{"formula": "Li₂MgGeTe₄", "sg": "I4̄", "xc": "r2SCAN+rVV10", "ρ_calc [g/cm³]": 4.16, "decomposition energy (negative if stable) [meV atom⁻¹]": 23, "cohesive energy (E_coh) [eV atom⁻¹]": 3.08}
{"formula": "Sr2Ni", "sg": "Pnma", "xc": "r2SCAN", "ρ_calc [g/cm³]": 3.47, "decomposition energy (negative if stable) [meV atom⁻¹]": 27, "cohesive energy (E_coh) [eV atom⁻¹]": 2.75, "N(EF) [per eV per atom]": 0.62}
{"formula": "Cr₄₇Ge₁₆", "sg": "P4̄m2", "case": "spin-unpolarized", "xc": "r2SCAN", "ρ_calc [g/cm³]": 8.00, "cohesive energy (E_coh) [eV atom⁻¹]": 3.47, "N(EF) [per eV per atom]": 0.739}
{"formula": "SrMg₃Ga", "sg": "P2₁/m", "xc": "r2SCAN", "ρ_calc [g/cm³]": 2.90, "decomposition energy (negative if stable) [meV atom⁻¹]": 26, "cohesive energy (E_coh) [eV atom⁻¹]": 2.16, "N(EF) [per eV per atom]": 0.47}
{"formula": "FeTeSe", "sg": "P2₁3", "xc": "r2SCAN+rVV10", "ρ_calc [g/cm³]": 8.05, "decomposition energy (negative if stable) [meV atom⁻¹]": 87, "cohesive energy (E_coh) [eV atom⁻¹]": 3.55}
{"formula": "HoBiTe₃", "sg": "R3m", "xc": "HSE06+D3", "ρ_calc [g/cm³]": 7.91, "decomposition energy (negative if stable) [meV atom⁻¹]": 21}
{"formula": "CdInAsS", "sg": "Pmn2₁", "xc": "r2SCAN", "ρ_calc [g/cm³]": 5.16, "decomposition energy (negative if stable) [meV atom⁻¹]": 19, "cohesive energy (E_coh) [eV atom⁻¹]": 2.90}
{"formula": "thallium(III) phosphate", "sg": "Cmcm", "xc": "r2SCAN+rVV10", "ρ_calc [g/cm³]": 6.44, "decomposition energy (negative if stable) [meV atom⁻¹]": -32, "cohesive energy (E_coh) [eV atom⁻¹]": 4.67}
{"formula": "MnGeN2", "sg": "Pna21", "xc": "r2SCAN", "ρ_calc [g/cm³]": 5.46, "decomposition energy (negative if stable) [meV atom⁻¹]": 7, "cohesive energy (E_coh) [eV atom⁻¹]": 4.57, "measured": "density = 5.388 g/cm³ (MgGeN2 type, orthorhombic, calculated from unit cell)"}
{"formula": "CaCdSi2P4", "sg": "I-4", "xc": "r2SCAN+rVV10", "ρ_calc [g/cm³]": 3.21, "decomposition energy (negative if stable) [meV atom⁻¹]": 80, "cohesive energy (E_coh) [eV atom⁻¹]": 3.89}
{"formula": "PdTl", "sg": "P6₃/mmc", "xc": "r2SCAN", "ρ_calc [g/cm³]": 11.92, "decomposition energy (negative if stable) [meV atom⁻¹]": 35, "cohesive energy (E_coh) [eV atom⁻¹]": 3.30, "N(EF) [per eV per atom]": 0.33}
{"formula": "ScMo₂O₆", "sg": "P2₁/c", "xc": "r2SCAN", "ρ_calc [g/cm³]": 5.42, "decomposition energy (negative if stable) [meV atom⁻¹]": 34, "cohesive energy (E_coh) [eV atom⁻¹]": 6.17, "N(EF) [per eV per atom]": 0.29}